Calculated properties

Y₂Pd₉Pt (P4/mmm) / DFT (r2SCAN) / theoretical band gap Eg: 0.0 eV
RaMg₂RuH₈ (P4₂/mmc) / hybrid DFT (HSE06) / theoretical band gap Eg: 3.2 eV
C₁₈H₉F₄NO₂ (P-1) / hybrid DFT (HSE06) / theoretical band gap Eg: 2.6 eV
Cs₃AsS₄ (I-43m) / r2SCAN+rVV10 / theoretical band gap Eg: 2.6 eV
CuPO4 (Pnma) / DFT (r2SCAN) / theoretical band gap Eg: 0.1 eV
La2Fe25P12 (Pbam) / DFT (r2SCAN) / theoretical band gap Eg: 0.0 eV
Sr3ZrSi2O9 (P21/c) / DFT (r2SCAN) / theoretical band gap Eg: 5.2 eV
K₃U₂HfS₆ (C2/m) / hybrid DFT (HSE06) / theoretical band gap Eg: 0.0 eV
V₄O₅F₇ (P1) / hybrid DFT (HSE06) / theoretical band gap Eg: 2.7 eV
PaZr4S8 (R-3m) / DFT (r2SCAN) / theoretical band gap Eg: 0.0 eV
Sr₂NiAs₂ (C2/m) / hybrid DFT (HSE06) / theoretical band gap Eg: 0.0 eV
Li₄GeTcO₆ (C2) / hybrid DFT (HSE06) / theoretical band gap Eg: 3.4 eV
SrMn₂O₄ (Pbcm) / hybrid DFT (HSE06) / theoretical band gap Eg: 4.0 eV
TlCr₂PaO₈ (C2/m) / hybrid DFT (HSE06) / theoretical band gap Eg: 2.0 eV
TbFe3(BO3)4 (R32) / hybrid DFT (HSE06) (remark: 4f levels left out) / theoretical band gap Eg: 3.8 eV
La₈Nb₇O₂₂ (Ccc2) / hybrid DFT (HSE06) / theoretical band gap Eg: 0.0 eV
CaAu₆Si₂ (P4/mmm) / hybrid DFT (HSE06) / theoretical band gap Eg: 0.0 eV
BaBi₂F₁₂ (P1) / hybrid DFT (HSE06) / theoretical band gap Eg: 4.6 eV
K₂PaBr₂Cl₄ (I4/mmm) / hybrid DFT (HSE06) / theoretical band gap Eg: 3.3 eV
Y₄GeAs₂S (P2/m) / hybrid DFT (HSE06) / theoretical band gap Eg: 0.0 eV
BiCuO₂ (Immm) / hybrid DFT (HSE06) / theoretical band gap Eg: 1.6 eV
ScTa₂NbC₄ (P2/m) / DFT (r2SCAN) / theoretical band gap Eg: 0.0 eV
Cs₄As₂O₇ (C2) / hybrid DFT (HSE06) / theoretical band gap Eg: 5.5 eV
Pd₆Zn₅As (Immm) / DFT (r2SCAN) / theoretical band gap Eg: 0.0 eV
Cu₃MnCr₈Se₁₆ (R3m) / DFT (r2SCAN) / theoretical band gap Eg: 0.0 eV
TmRh₂Ge₂ (I4/mmm) / DFT (r2SCAN) (remark: 4f levels left out) / theoretical band gap Eg: 0.0 eV
Ba3Mg4Ag2 (C2/m) / DFT (r2SCAN) / theoretical band gap Eg: 0.0 eV
WPO₅ (P2₁2₁2₁) / hybrid DFT (HSE06) / theoretical band gap Eg: 0.6 eV
PdAsTe (P2₁3) / DFT (r2SCAN) / theoretical band gap Eg: 0.0 eV
RbMn4O8 (C2/m) / r2SCAN+U / theoretical band gap Eg: 0.0 eV
ErBiI₆ (C2) / hybrid DFT (HSE06) (remark: 4f levels left out) / theoretical band gap Eg: 3.5 eV
Fr₃ZnH₅ (I4/mcm) / hybrid DFT (HSE06) / theoretical band gap Eg: 3.3 eV